First-principles data

- Sc2NbWC3H (R3m): r2SCAN mass density 7.42 g/cm^3, energy relative to competing phases 86 meV per atom, atomisation energy per atom 6.51 eV per atom, total density of states (TDOS) at EF 0.29 per eV per atom
- Fm-3m SrF2(110) on Cmc21 SrBi2Ta2O9(110): r²SCAN+rVV10 with HSE06 band edges valence band step from SrBi2Ta2O9 to SrF2 -2.73 eV, conduction band step from SrBi2Ta2O9 to SrF2 2.61 eV
- Pnma SrHfO3(001) on R3m BaTiO3(11-20): r²SCAN+rVV10 work of separation 3.13 J/m², shortest interfacial contact distance 1.92 Å, interfacial dipole 0.367 eV
- interface of In0.5Al0.1875Ga0.3125As with In0.25Ga0.75As0.25Sb0.75, (001) orientation, at the in-plane lattice constant of InP: HSE06 + SOC conduction band step from In0.5Al0.1875Ga0.3125As to In0.25Ga0.75As0.25Sb0.75 0.299 eV, valence band step from In0.25Ga0.75As0.25Sb0.75 to In0.5Al0.1875Ga0.3125As -0.827 eV, calculated band gap of In0.5Al0.1875Ga0.3125As 0.931 eV, calculated band gap of In0.25Ga0.75As0.25Sb0.75 0.403 eV
- InNSZn (Pca21): r²SCAN for the defects, against the other code's G0W0 band edges p-type pinning energy E_pin(p) − E_VBM(G₀W₀) 1.32 eV, n-type doping limit below the G0W0 CBM -1.21 eV
- BaF2 (110) (Fm-3m)/BeO (11-20) (P63mc): r²SCAN+rVV10 with HSE06 band edges valence band step from BeO to BaF2 -1.61 eV, conduction band step from BeO to BaF2 -2.37 eV
- Fm-3m NaF(100) on Fm-3m BaS(100), fit 2: r²SCAN+rVV10 work of separation 0.361 J/m², shortest interfacial contact distance 2.80 Å, interfacial dipole -0.492 eV
- AlSb (111)B (F-43m)/KErTe2 (0001) (R-3m), fit 2: r²SCAN+rVV10 with HSE06 band edges (remark: 4f levels left out) valence band step from KErTe2 to AlSb -0.145 eV, conduction band step from KErTe2 to AlSb -0.238 eV